1. clean monoclinic HfO2(-111) substrate after Si2Cl6 adsorption, molecularly adsorbed at 0.76 per nm²: HSE06-D3//r²SCAN+rVV10 (remark: not checked against measurements; at best metastable, as a reacted form is lower in r2SCAN+rVV10) adsorbate binding energy E_b (more negative = stronger binding) -2.82 eV
2. wurtzite Al0.67Sc0.33N with 16.7% La on the cation sublattice, (0001) thin film under -2% biaxial strain, one quasirandom Al24Sc16La8N48 supercell: r²SCAN+rVV10 (remark: not checked against measurements) static k value perpendicular to the c-axis at fixed strain 13.71, clamped static relative permittivity along the c axis 16.08
3. Zr–Ta pair (neutral atoms, isolated), different orbitals for different spins, lowest state found: scalar-relativistic Hartree-Fock (remark: unlike r2SCAN's) twice the total spin projection (2S_z) at 0.35 Å 5, twice the total spin projection (2S_z) at 1.5 Å 3, twice the total spin projection (2S_z) at 1.6 Å 3, twice the total spin projection (2S_z) at 1.8 Å 3, twice the total spin projection (2S_z) at 2 Å 3
4. interstitial hydrogen in amorphous indium gallium zinc oxide (In:Ga:Zn = 5:1:6), 162-atom model no. 7: r²SCAN + transition-state theory (remark: a learned potential made the glass; the activation energy is too high, to judge by measurements) E_a of defect diffusion in charge state +1, 100–400 °C 1.08 eV, log10 of the frequency factor D_0 for diffusion in cm²/s, charge +1, 100–400 °C -1.5
5. the gas-phase abstraction Ru(CH2CHCHCH2)(PhEt) + Cl → Ru(cyclo[C(CHCH3)CHCHCHCHCH])(CH2CHCHCH2) + HCl, PhEt: ethylbenzene: transition-state theory with Eckart tunneling on PBE0-D3(BJ)//ωB97X-D3(BJ) (remark: not checked against measurements; in ωB97M-V at 300 °C it's limited by collisions, so only an upper bound; overstated, as the saddle lies below the reactants; the pair may be trapped as a complex) log10 k at 100 °C (high-pressure limit, k in cm³ molecule⁻¹ s⁻¹) -9.4, log10 k at 200 °C (high-pressure limit, k in cm³ molecule⁻¹ s⁻¹) -9.4, log10 k at 300 °C (high-pressure limit, k in cm³ molecule⁻¹ s⁻¹) -9.3, log10 k at 400 °C (high-pressure limit, k in cm³ molecule⁻¹ s⁻¹) -9.3
6. F–Ba pair (neutral atoms, isolated), pair energy minus the sum of the isolated-atom energies, lowest state found: scalar-relativistic MP2 (remark: not checked against measurements) interaction energy at a separation of 1.8 Å -4.581 eV
7. (110) facet of MgF2, ligand transfer F* + Hacac → acac* + HF, which hands acac to a top Mg atom (originally bonded to 5 F), periodic surface cell, 1.58 nm² in area: HSE06-D3(BJ)//r²SCAN+rVV10 (remark: not checked against measurements; the product has a lower form) E_rxn, isolated reactants to isolated products 0.42 eV, energy of the desorbed gaseous product relative to its adsorbed state 0.33 eV
8. 3C-SiC in F-43m, Ir on C's site, charge +1, no free-carrier scattering, 1e20 defects/cm³: HSE06 (partly with r²SCAN force constants) + T-matrix and Boltzmann transport (remark: the same calculation in r2SCAN missed its lab check on dopants that give free carriers; the defect's scattering is probably a little low; from a small supercell, whose images affect the defect strongly) lattice thermal conductivity κ_L at 200 K 198 W m-1 K-1, lattice thermal conductivity κ_L at 400 K 147 W m-1 K-1, lattice thermal conductivity κ_L at 600 K 114 W m-1 K-1
9. wurtzite AlN co-doped with Ca (16.7% of cation sites) and Si (16.7% of cation sites), zero stress, one Al32Ca8Si8N48 special quasirandom structure (SQS), single-domain: r²SCAN+rVV10 (remark: this method missed its lab check) d31 -2.5 pm/V, d15 -3.9 pm/V
10. bixbyite In2O3 in Ia-3, Zn on In's site next to interstitial H, charge +1, spin 1/2, on the In site with 6 O at a mean 2.19 Å, about C1 symmetry, nucleus: O with 3 In at 2.16 to 2.27 Å, with the most spin: r²SCAN on HSE06 geometries ¹⁷O C_Q -10.3 MHz, Voronoi spin population of the atom 0.686 electrons
11. Y-doped ferroelectric orthorhombic HfO2 (Pca2_1, 12.5% of cation sites) with charge-compensating vacancies on 3.12% of the O sites and the dopants successively filling adjacent cation planes perpendicular to the a axis, cell and ions relaxed to zero stress, Hf28Y4O62 cell, single-domain state, 1 along the long axis, 3 along P measured from the fluorite phase: LDA (remark: not checked against measurements) piezoelectric stress constant e33 -1.22 C/m², piezoelectric stress constant e31 -0.23 C/m², piezoelectric stress constant e32 -1.21 C/m², piezoelectric stress constant e15 0.04 C/m², piezoelectric stress constant e24 0.85 C/m²
12. α-cristobalite SiO2 (101) with a trimethylsiloxy grafting density of 2.4 nm⁻² and a surface OH density of 2.4 nm⁻², C atom (bonded to 3 H and In; one of 3 alike) of intact adsorbed InMe3, areal coverage of 0.61 per square nanometer: r²SCAN+rVV10 (remark: one of several forms of this termination) d_C-H 1.09 Å, d_C-In 2.19 Å, z − z(top heavy atom of the adsorbate-free surface) -1.1 Å
13. single Mn atom on suspended graphene with a hexavacancy (one C6 ring missing) whose 6 rim atoms are each saturated with one F, as adsorbed: r²SCAN+rVV10 (remark: this method missed its lab check) atom–sheet distance, measured from the sheet's mid-plane 1.98 Å
14. polar orthorhombic (Pca21) ZrO2 with Sb on 12.5% of the cation sites and compensating vacancies on 3.12% of the O sites, stress-free, one quasi-random Zr28Sb4O62 cell, single domain, axis 1 the long one and 3 along the polarization as counted from fluorite: LDA (remark: not checked against measurements; uncertain, as one strain is very soft) d31 -1.4 pm/V, d32 -3.1 pm/V, d15 -5.4 pm/V, d24 10.8 pm/V
15. O vacancy (V_O) in an unsupported BiOCl monolayer: HSE06 preferred charge state when the Fermi level lies at the middle of the band gap 2 e, largest stable q (signed) 2 e, lowest stable charge state -2 e
16. aqueous [Cu(C2H6O7P2)(H2O)2]⁻ ion, seesaw, singlet, ligand bound by 2 phosphoryl O, protonated at alcohol O and phosphoryl O ×2; ligand, in any protonation state: 1-hydroxyethane-1,1-diphosphonate: ωB97M-V/SMD//B3LYP-D4 with 12 explicit outer waters net intrinsic atomic orbital charge of the outer-sphere water molecules -0.17 e
17. a free-standing (101) film of 8 cation layers cut from non-polar orthorhombic (Pbcn) ZrO2, indexed on a 5.0 × 5.6 × 5.2 Å cell, with 2 H2O taken up on each face per 41 Å² cell: r²SCAN+rVV10 (remark: not checked against measurements; the Pbcn crystal isn't quite a minimum; it may have no barrier to the lower form; only metastable) avg. M–OH bond length (surface OH, bound to 3 cations) 2.31 Å, average Bader charge on surface OH groups coordinated to 3 metal atoms -0.70 e
18. complexation reaction [MoO2F(OH)(H2O)2] + HF ⇌ [MoO2F2(H2O)2] + H2O in aqueous medium: PBE0-D3(BJ)/SMD//B3LYP-D4 with 12 explicit outer waters (remark: not checked against measurements, and ωB97M-V/SMD's mean absolute error on binding constants is 1.8 log units) logarithm of the equilibrium constant (log_10 K) at 25 °C 0.5
19. interstitial O in amorphous In-Zn oxide (In:Zn = 1:1), at a site where it rests at charge 0 as a peroxide ion, with O bonded to Zn at 2.12 Å, In at 2.19 Å, and O bonded to In at 2.25 Å, In at 2.34 Å, In at 2.55 Å, Fermi level at the conduction band minimum, against ½O2: HISS (remark: a learned potential made the glass; not checked against measurements, and a related check on crystals missed; one site in one model) E^f (q = 0) 0.60 eV
20. bare C54-TiSi2(001), C atom (bonded to 3 H and C) of intact adsorbed EtSH, coverage 0.64 per nm²: r²SCAN on r²SCAN+rVV10 geometries (remark: the thin slab distorts; the surface is metastable, as it has a lower form; the hole is probably overscreened in this small cell; a charge-transfer final state, so the main line may lie higher) QTAIM charge of C in the presence of the core hole, including the hole's charge -1.14 e, ΔN_Bader of the adsorbate (core-hole state minus ground state, overestimates charge transfer) 0.55
21. a-GaZnO (Ga:Zn = 1:5), Ga atom (neighbours O at 1.82, 1.83, 1.88 and 1.91 Å; nearest metal Zn at 2.75 Å; 4.31 Å from the defect) at an O vacancy holding one H (charge 0; as H on metal; the missing O was bonded to 2 Ga and 1 Zn; nearest metals Ga at 1.9 Å, Ga at 2.0 Å, Ga at 2.5 Å, Zn at 2.5 Å and Zn at 3.1 Å): HSE06 on r²SCAN geometries (remark: a learned potential made the glass; this form is never the stable one in HSE06) s-channel spin population in the atom's projector augmented-wave sphere -0.002 electrons, n_p↑ − n_p↓ within the atomic PAW sphere -0.003 electrons, d-orbital spin population in the atom's PAW sphere 0.000 electrons
22. bare Ru(0001) vs. a-TiO2 (4.1 OH/nm²), initial uptake of bis(2,4-dimethylpentadienyl)ruthenium with no inhibitor, precursor supplied at 10 Pa: transition-state theory on optB88-vdW//r²SCAN+rVV10 (no better than guessing on published processes) (remark: r2SCAN+rVV10 missed its lab check on sticking probabilities; first steps on ideal surfaces, not a film's selectivity; one patch of a glass that a learned potential made; this approach missed its lab check on selectivity; uptake on Ru(0001) may be too high) log10 of the relative uptake rate on Ru(0001) versus TiO2 at 150 °C 0.6, log10 of the relative uptake rate on Ru(0001) versus TiO2 at 250 °C 0.7, log10 of the relative uptake rate on Ru(0001) versus TiO2 at 350 °C 0.5
23. zinc-blende GeSi, iridium replacing silicon (Ir_{Si}): DD-RSH-CAM zero-phonon line for electron capture in charge state +1 0.59 eV
24. SiMe3(NHSiMe3) adsorbed on bare Pt(111), coverage 0.94 per nm², intact: r²SCAN+rVV10 (remark: at best metastable, as a reacted form is lower in r2SCAN+rVV10) E_def(surface) 0.00 eV, E(adsorbate in adsorbed geometry) − E(relaxed free adsorbate) 0.09 eV, adsorbate-surface interaction energy E_int at the adsorbed geometry -1.20 eV, ΔE_c,nl on adsorption (nonlocal dispersion term) -0.77 eV